1. Cu2NiSb2Zn (R3m, No. 160): r2SCAN meta-GGA magnetization M 0.00 Bohr magnetons per atom
2. Rb2CrCl4 (I4/mmm): r2SCAN+U+rVV10 (remark: the magnetic order is undecided) magnetization M 0.57 Bohr magnetons per atom
3. H6KNaPd2 (Fm-3m, No. 225): r2SCAN meta-GGA magnetization M 0.00 Bohr magnetons per atom
4. SrSO4 (I41/a): HSE06 hybrid DFT magnetization M 0.00 Bohr magnetons per atom
5. B4HfZr (Cmmm, No. 65): r2SCAN meta-GGA magnetization M 0.00 Bohr magnetons per atom
6. MnNiAs (P63mc): r2SCAN meta-GGA magnetization M 1.37 Bohr magnetons per atom
7. F6InTa (R-3, No. 148): r2SCAN meta-GGA magnetization M 0.00 Bohr magnetons per atom
8. C3IrMnN3 (Cmcm, No. 63): r2SCAN meta-GGA magnetization M 0.00 Bohr magnetons per atom